Calculated properties

Task: estimate the DFT-r2SCAN result for interstitial O in amorphous InGaZnO4 (cooled at 270 K/ps) (charge -1, with O bonded to Zn at 1.90 Å, In at 2.18 Å, In at 2.32 Å) (remark: a learned potential made the glass).
Answer: q_Bader of that O -1.00 e

Task: estimate the RPBE on r²SCAN+rVV10 geometries result for one Cu adatom on free-standing monolayer 1H-MoS2 with two S vacancies, one per face at the closest possible separation, under 6% biaxial tensile strain (remark: not checked against measurements; leaving the opening costs more).
Answer: through-plane migration barrier across the sheet from the landing site 0.42 eV

Task: estimate the PBEsol ΔSCF on r²SCAN+rVV10 geometries result for an O atom (bonded to H and C, and to Si of the surface) of intact adsorbed iPrOH on dehydrated a-SiO2 surface carrying free OH groups (1.4 per nm²) alongside strained, exposed Si atoms (adsorbate coverage of 0.69 per nm²) (remark: not checked against measurements; one small patch, and a learned potential made the glass; the surface is metastable, as it has a lower form; at best metastable, as a reacted form is lower).
Answer: core-level O 1s binding-energy shift (relative to O bonded to H and C in gaseous iPrOH) 2.45 eV

Q: What does r²SCAN+rVV10 give for ClF3 on clean C54-TiSi2(001) (coverage 0.64 per nm², reacted: split into Cl (on Ti) and 3 × F (on Ti), 3 Cl-F bonds opened) (remark: the thin slab distorts; the surface is metastable, as it has a lower form)?
A: The net Bader charge on the adsorbate's original atoms is -2.62 e and the ΔWF on adsorption is 1.14 eV.

Task: estimate the r²SCAN ΔSCF result for a defect pair of substitutional carbon and substitutional aluminum in diamond cubic Si (Fd-3m) (charge -1, atom: Al with 1 C at 2.09 Å and 3 Si at 2.47 Å, part of the defect) (remark: such values missed their lab check, which had only other elements; one k-point can split like atoms by about 0.3 eV).
Answer: Al 2p binding energy minus that of aluminum substituting for silicon in charge state -1 0.74 eV, Al 2p initial-state CLS vs. Al_Si (q = -1) 0.66 eV and final-state screening term in ΔE_B(Al 2p) relative to Al_Si(q = -1) 0.08 eV

Q: What does PBEsol (partly with r²SCAN force constants) + T-matrix and Boltzmann transport give for antimony at the gallium position in beta-Ga2O3 (octahedrally coordinated Ga site, q = +2, defect density 1e20 cm⁻³, without phonon-carrier scattering, orientation-averaged) (remark: the same calculation in r2SCAN missed its lab check on dopants that give free carriers; the defect's scattering is probably a little low)?
A: The κ_L (300 K, boundary MFP 20 nm) is 5.36 W/m·K, the κ_L (300 K, boundary MFP 100 nm) is 8.58 W/m·K and the κ_L (300 K, boundary MFP 1000 nm) is 12.9 W/m·K.

Task: estimate the r²SCAN+rVV10 result for a C atom (bonded to H, 2 C and Ru, and to Ir of the surface) of intact adsorbed RuCp2 on Ir(111), with a quarter layer of O in fcc hollows (2×2) (coverage 0.98 per nm²) (remark: partly dissociated, with a bond stretched by over 18%).
Answer: d_C-H 1.29 Å, bond distance R(C–C) 1.47 Å, d_C-Ru 2.19 Å, C–Ir(surf) bond length 2.10 Å and height along the surface normal, measured from the adsorbate-free slab's topmost heavy atom 1.0 Å

Task: estimate the HSE06-D3(BJ)//r²SCAN+rVV10 result for the reaction Si-H* + HfCl4 → Si-Cl* + HfHCl3 on 4H-SiC(0001) surface with each outermost Si atom capped by a single H (cell footprint 0.98 nm²) (remark: r2SCAN+rVV10 missed its lab check on barriers; on the hexagonally stacked one of this polytype's two terraces).
Answer: activation barrier from the adsorbed state 1.45 eV and apparent barrier (transition state vs. separated reactants) 0.92 eV